First-principles data

| Crystal | Space group | Case | Theory | net magnetic moment μ [μB/atom] |
|---|---|---|---|---|
| monoclinic niobium manganese telluride (NbMn2Te6) | C2/m | +1.6% biaxial strain parallel to (010), zero out-of-plane strain | HSE06 | 0.78 |